Simulation summary

Q: What does DFT-LDA give for Si substituting for B in a sheet of BN (6.25% Si)?
A: The electron affinity χ is 3.23 eV.

Task: estimate the PET-OMat-S (machine-learned potential) result for TaWGeSi₃ (Amm2).
Answer: volume per atom 14.6 Å³/atom

Task: estimate the PBE+D3(BJ) result for TiVSnS₆ (Cm).
Answer: total magnetic moment per atom 0.08 Bohr magnetons per atom

Q: What does SCAN give for In₂SeS (P4/mmm) (remark: doubtful: it includes the strain energy of another functional's geometry)?
A: The mixing enthalpy with respect to Fm3̄m InSe and Fm3̄m InS is 8.366 meV/atom.

Task: estimate the SevenNet-l3i5+D3(BJ) (machine-learned potential) result for a neutral S vacancy defect (VS) (site 2 of 3) in Hf₂TiS₆ (P3̄m1) (36 atoms per supercell, pure elements as reference).
Answer: E_form 2.36 eV

Q: What does r2SCAN meta-GGA give for Ag substituting for Au (AgAu) (site 2 of 3) in Au₃Cu₃Sn₅Bi (P3m1) (with 11.1% silver)?
A: The lattice parameter a is 4.297 angstrom, the c is 15.97 angstrom, the average bond length at the dopant site (8 nearest neighbors) is 2.868 angstrom and the relative change in mean atomic volume is 0.033 %.

Task: estimate the GGA-PBE result for Ir₂GeSi (P2₁) (remark: without LO-TO splitting).
Answer: top zone-centre optical mode 306 cm-1

Q: What does PET-OMat-S (machine-learned potential) give for the (110) surface of rock-salt CsCl (Fm-3m) (7.3 Å film)?
A: The surface energy σ is 0.18 J m-2.